DFT results

Within DFT-LDA, CaHfAg2Sn4 in P4/mmm is found to have a density of states within about 0.4 eV of the Fermi energy of 0.434 states/eV per atom.
Within GFN1-xTB (tight binding), monoclinic Si$_{4}$C$_{3}$Sn in Cm is found to have a density of states within about 0.4 eV of the Fermi energy of 0.119 states/eV per atom.
Within GFN1-xTB (tight binding), a neutral Ge vacancy in Si3C2Ge in P3m1 (24-atom cell) is found to have a density of states within about 0.4 eV of the Fermi energy of 0.269 states/eV per atom.
Within DFT (PBE), hexagonal ordered W$_{0.5}$Mo$_{0.5}$Co$_{3}$ in P$\bar{6}$m2 is found to have a density of states within about 0.4 eV of the Fermi energy of 0.892 states/eV per atom, a DOS spin polarization near E$_{F}$ of -5.15 % and a maximum local spin moment of 0.386 μ_B.
The point defect $\mathrm{V_{Rh}}$[0] in tetragonal LiRh$_{2}$Si$_{2}$ in P4/mbm (30-atom simulation cell) was studied in DFT (r2SCAN), where its density of states within about 0.4 eV of the Fermi energy equals 0.254 states/eV per atom.
Within DFT (PBEsol), the point defect $\mathrm{O_{N}}$ (site 2 of 4) in triclinic Zr$_{8}$CN$_{7}$ in P$\bar{1}$ (substitution level 1/14) is found to have a density of states within about 0.4 eV of the Fermi energy of 0.304 states/eV per atom.
Within DFT-LDA, the point defect $\mathrm{Sb_{S}}$ (next to 3 Nb) in hexagonal NbWS$_{4}$ in P$\bar{6}$m2 (dopant: Sb, 6.25%) is found to have a density of states within about 0.4 eV of the Fermi energy of 0.338 states/eV per atom.
Within DFT (r2SCAN), Ta substituting for Zr in C16 Zr2Ni in I4/mcm (1 in 16) is found to have a density of states within about 0.4 eV of the Fermi energy of 1.059 states/eV per atom.